Relaxed structures from a DFT study of Ta substituting for Sc at the Σ3 (112)[1-10] symmetric tilt grain boundary in L12 Al3Sc

They can include metastable forms and reference structures, such as a clean host or a free molecule. Learned potentials proposed many of the starting structures, and made any amorphous part.

A bicrystal and its third vector (Al180Sc59Ta), relaxed in r2SCAN:
240
Lattice="11.5587 7.0782 0.0056 -11.5587 7.0782 0.0047 0.0011 0.0186 25.557" pbc="T T T"
Sc 0.001 2.245 0.122
Sc 0.001 9.323 0.124
Al -7.165 4.61 0.349
Al -4.393 4.61 0.35
Al 4.394 4.609 0.354
Al 7.166 4.609 0.355
Al -1.48 4.697 0.411
Al 1.484 4.697 0.416
Al -1.481 11.774 0.42
Al 1.483 11.776 0.416
Sc -2.955 2.21 0.853
Sc 2.956 2.21 0.859
Al -5.779 9.195 0.869
Al 5.781 9.194 0.864
Sc -2.956 9.288 0.865
Sc 2.958 9.288 0.857
Al -10.169 7.021 1.819
Al -1.387 7.021 1.819
Al 1.39 7.021 1.824
Al 10.17 7.021 1.824
Al -7.183 6.941 1.855
Al -4.375 6.941 1.854
Al 4.377 6.94 1.86
Al 7.185 6.942 1.859
Al -2.898 4.567 2.74
Al 2.9 4.568 2.744
Al -2.899 11.646 2.748
Al 2.9 11.645 2.744
Sc -5.778 4.559 2.769
Sc 0.001 4.612 2.778
Sc 5.78 4.559 2.773
Sc 0.001 11.69 2.777
Al -1.425 2.218 3.402
Al 1.427 2.218 3.409
Al -1.423 9.297 3.413
Al 1.426 9.296 3.408
Al -7.223 9.277 3.473
Al -4.335 9.278 3.474
Al 4.335 9.277 3.469
Al 7.225 9.276 3.468
Sc -8.675 6.96 4.348
Al -5.778 6.96 4.346
Sc -2.883 6.964 4.344
Al 0.001 6.98 4.35
Sc 2.886 6.96 4.353
Al 5.781 6.958 4.351
Sc 8.675 6.962 4.35
Al 0 14.057 4.35
Al -7.225 4.605 5.22
Al -4.33 4.606 5.222
Al -1.447 4.617 5.216
Al 1.446 4.617 5.221
Al 4.335 4.603 5.226
Al 7.229 4.606 5.223
Al -1.446 11.696 5.222
Al 1.445 11.693 5.22
Al 2.886 2.248 5.978
Al -2.882 2.25 5.973
Sc 0.002 2.253 5.969
Sc -5.771 9.311 6.004
Al -2.881 9.323 5.987
Sc -0.006 9.333 5.976
Al 2.88 9.326 5.978
Sc 5.779 9.309 5.991
Al -7.229 6.949 6.846
Al -4.32 6.95 6.845
Al 4.331 6.946 6.855
Al 7.234 6.946 6.853
Al -10.12 6.959 6.86
Al -1.445 6.963 6.855
Al 1.441 6.962 6.862
Al 10.117 6.96 6.863
Al -5.78 4.582 7.74
Al 0.001 4.609 7.741
Al 5.78 4.582 7.747
Al -0.001 11.685 7.745
Sc -2.894 4.613 7.769
Sc 2.893 4.603 7.759
Sc -2.891 11.681 7.765
Sc 2.893 11.682 7.758
Al -1.432 2.235 8.455
Al 1.434 2.235 8.465
Al -7.22 9.294 8.458
Al -4.315 9.299 8.468
Al -1.444 9.319 8.476
Al 1.425 9.321 8.462
Al 4.33 9.287 8.455
Al 7.231 9.285 8.451
Sc -5.771 6.946 9.317
Sc 5.789 6.929 9.33
Al 8.656 6.937 9.391
Al -8.654 6.953 9.364
Al -2.902 6.969 9.373
Sc -0.002 6.976 9.391
Al 2.904 6.953 9.368
Sc -0.01 14.037 9.403
Al -1.514 4.707 10.382
Al 1.498 4.696 10.37
Al -1.534 11.74 10.413
Al 1.49 11.773 10.371
Al 7.232 4.626 10.529
Al -7.194 4.661 10.472
Al -4.347 4.681 10.521
Al 4.373 4.661 10.489
Sc -2.884 2.274 10.817
Sc 2.901 2.278 10.821
Ta -2.889 9.334 10.792
Sc 2.874 9.359 10.821
Al 0.004 2.351 10.919
Al -5.752 9.313 10.856
Al 5.779 9.321 10.86
Al -0.029 9.424 10.912
Al -7.182 7.007 11.883
Al -4.32 7.035 11.876
Al 4.348 7.007 11.886
Al 7.214 6.993 11.894
Al 9.997 7.039 11.896
Al -9.994 7.053 11.882
Al -1.581 7.064 11.874
Al 1.551 7.054 11.888
Sc -0.004 4.87 12.916
Sc 0.016 11.948 12.935
Al -7.146 9.58 13.114
Al -4.351 9.579 13.089
Al 4.396 9.572 13.12
Al 7.163 9.571 13.121
Al -1.478 2.405 13.177
Al 1.486 2.413 13.181
Al -1.525 9.498 13.152
Al 1.472 9.481 13.173
Sc -2.96 4.899 13.607
Sc 2.956 4.893 13.632
Al -5.78 4.979 13.635
Al 5.788 4.992 13.616
Sc -2.952 11.975 13.643
Sc 2.961 11.97 13.628
Al -10.164 7.167 14.601
Al -7.184 7.246 14.638
Al -4.372 7.238 14.627
Al -1.393 7.167 14.594
Al 1.393 7.168 14.601
Al 4.378 7.243 14.628
Al 7.19 7.247 14.636
Al 10.174 7.168 14.604
Al -2.897 2.546 15.503
Sc 0.007 2.501 15.544
Al 2.91 2.538 15.509
Sc -5.762 9.633 15.519
Al -2.898 9.621 15.503
Sc -0.013 9.582 15.518
Al 2.893 9.616 15.508
Sc 5.777 9.625 15.542
Al -7.222 4.91 16.229
Al -4.333 4.911 16.226
Al -1.419 4.897 16.16
Al 1.429 4.891 16.177
Al 4.342 4.905 16.236
Al 7.229 4.912 16.239
Al -1.426 11.972 16.188
Al 1.422 11.968 16.174
Al 0.003 0.132 17.119
Sc -8.672 7.224 17.125
Al -5.776 7.233 17.117
Sc -2.883 7.228 17.125
Al 0.002 7.215 17.11
Sc 2.889 7.223 17.117
Al 5.783 7.228 17.12
Sc 8.677 7.23 17.121
Al -1.442 2.494 17.98
Al 1.451 2.494 17.984
Al -7.22 9.582 17.989
Al -4.334 9.583 17.988
Al -1.44 9.572 17.982
Al 1.445 9.571 17.976
Al 4.334 9.582 17.989
Al 7.228 9.583 17.992
Al -2.88 4.863 18.741
Sc 0.002 4.858 18.734
Al 2.886 4.86 18.746
Sc 0.002 11.934 18.739
Al 2.884 11.939 18.747
Sc -5.777 4.879 18.753
Sc 5.783 4.877 18.761
Al -2.88 11.942 18.754
Al -10.114 7.227 19.634
Al -7.227 7.241 19.623
Al -4.325 7.241 19.623
Al -1.439 7.227 19.631
Al 1.442 7.228 19.626
Al 4.33 7.24 19.619
Al 7.234 7.241 19.62
Al 10.121 7.228 19.63
Sc -2.89 2.507 20.519
Al 0.003 2.498 20.506
Sc 2.896 2.507 20.523
Al -5.777 9.602 20.512
Sc -2.89 9.585 20.523
Al 0.003 9.575 20.502
Sc 2.896 9.585 20.52
Al 5.782 9.602 20.511
Al -7.226 4.896 21.222
Al -4.327 4.897 21.223
Al -1.429 4.872 21.229
Al 1.436 4.871 21.234
Al 4.333 4.895 21.227
Al 7.233 4.895 21.228
Al -1.43 11.949 21.239
Al 1.436 11.948 21.235
Al -8.653 7.237 22.144
Sc -5.777 7.245 22.098
Al -2.899 7.237 22.144
Al 2.906 7.237 22.139
Sc 5.782 7.243 22.094
Al 8.659 7.236 22.14
Sc 0.004 0.133 22.162
Sc 0.004 7.212 22.16
Al -1.492 2.418 23.124
Al 1.498 2.419 23.129
Al -1.491 9.497 23.131
Al 1.499 9.497 23.128
Al -7.197 9.53 23.245
Al -4.356 9.53 23.244
Al 4.362 9.531 23.238
Al 7.202 9.529 23.24
Sc -2.88 4.837 23.6
Sc 2.887 4.838 23.604
Al -5.777 4.869 23.64
Al 5.783 4.869 23.645
Sc -2.88 11.914 23.609
Sc 2.886 11.916 23.604
Al 0.004 4.768 23.701
Al 0.003 11.845 23.702
Al -9.995 7.16 24.67
Al -7.206 7.204 24.671
Al -4.346 7.204 24.671
Al -1.555 7.159 24.669
Al 1.563 7.159 24.665
Al 4.353 7.205 24.665
Al 7.213 7.202 24.666
Al 10.002 7.158 24.666

A bicrystal and its third vector (Al90Sc29Ta), relaxed in r2SCAN:
120
Lattice="11.5587 0 0.0005 0 7.0782 0.0096 0.0011 0.0346 25.5464" pbc="T T T"
Sc 0 2.243 0.131
Al 4.392 4.611 0.358
Al 7.167 4.61 0.359
Al 1.482 4.696 0.418
Al 10.077 4.694 0.419
Al 5.779 2.124 0.871
Sc 2.957 2.212 0.86
Sc 8.602 2.212 0.863
Al 1.388 7.022 1.828
Al 10.171 7.023 1.826
Al 4.375 6.943 1.864
Al 7.183 6.943 1.862
Al 2.899 4.574 2.747
Al 8.659 4.573 2.749
Sc 0 4.612 2.781
Sc 5.779 4.562 2.777
Al 1.425 2.219 3.411
Al 10.135 2.22 3.41
Al 4.334 2.201 3.472
Al 7.223 2.202 3.472
Al -0.001 6.981 4.356
Sc 2.884 6.963 4.36
Al 5.78 6.963 4.356
Sc 8.674 6.968 4.354
Al 1.444 4.619 5.227
Al 4.334 4.607 5.233
Al 7.229 4.611 5.23
Al 10.11 4.622 5.225
Al 2.882 2.25 5.982
Sc 5.786 2.235 6.002
Al 8.676 2.249 5.988
Sc 11.553 2.257 5.981
Al 4.331 6.95 6.859
Al 1.439 6.962 6.87
Al 7.24 6.953 6.855
Al 10.111 6.965 6.866
Al -0.001 4.608 7.752
Sc 2.892 4.606 7.767
Al 5.776 4.585 7.752
Sc 8.666 4.617 7.779
Al 1.424 2.243 8.467
Al 4.338 2.216 8.456
Al 7.244 2.221 8.463
Al 10.112 2.242 8.473
Sc 5.796 6.936 9.33
Al 2.905 6.957 9.372
Al 8.656 6.96 9.393
Sc 11.546 6.962 9.403
Al 1.49 4.701 10.387
Al 10.015 4.676 10.435
Al 4.375 4.668 10.5
Al 7.232 4.648 10.578
Al 5.806 2.24 10.843
Sc 2.889 2.289 10.814
Ta 8.667 2.259 10.784
Al 11.529 2.354 10.905
Al 4.372 7.03 11.884
Al 7.24 7.043 11.886
Al 1.554 7.077 11.886
Al 9.976 7.074 11.888
Sc 0.01 4.911 12.952
Al 10.036 2.449 13.136
Al 4.411 2.528 13.097
Al 7.204 2.521 13.076
Al 1.473 2.44 13.158
Sc 2.96 4.919 13.618
Sc 8.599 4.925 13.611
Al 5.785 5.002 13.61
Al 1.396 0.122 14.592
Al 10.166 0.121 14.588
Al 4.373 0.193 14.621
Al 7.19 0.188 14.617
Sc 11.549 2.537 15.508
Al 2.901 2.562 15.495
Sc 5.791 2.577 15.506
Al 8.659 2.574 15.485
Al 1.423 4.921 16.161
Al 4.341 4.933 16.221
Al 7.227 4.94 16.222
Al 10.135 4.93 16.16
Al 0.002 0.168 17.103
Sc 2.888 0.172 17.109
Al 5.782 0.182 17.103
Sc 8.675 0.182 17.112
Al 1.446 2.523 17.965
Al 4.337 2.531 17.972
Al 7.223 2.533 17.974
Al 10.118 2.525 17.967
Sc 0 4.888 18.725
Al 2.885 4.889 18.735
Sc 5.782 4.907 18.747
Al 8.677 4.895 18.737
Al 1.442 0.18 19.616
Al 4.331 0.191 19.607
Al 7.233 0.191 19.608
Al 10.119 0.18 19.616
Al 0.002 2.526 20.493
Sc 2.895 2.536 20.51
Sc 8.668 2.536 20.51
Al 5.781 2.551 20.497
Al 1.435 4.898 21.226
Al 4.332 4.922 21.219
Al 7.231 4.924 21.219
Al 10.127 4.9 21.226
Sc 0.003 0.163 22.149
Al 2.905 0.188 22.129
Sc 5.78 0.195 22.083
Al 8.658 0.187 22.129
Al 10.066 2.448 23.12
Al 1.497 2.45 23.121
Al 4.36 2.484 23.227
Al 7.202 2.482 23.228
Sc 2.886 4.869 23.596
Al 5.782 4.898 23.636
Sc 8.677 4.866 23.598
Al 0.002 4.798 23.693
Al 1.564 0.113 24.657
Al 10 0.111 24.657
Al 4.352 0.158 24.657
Al 7.212 0.155 24.658
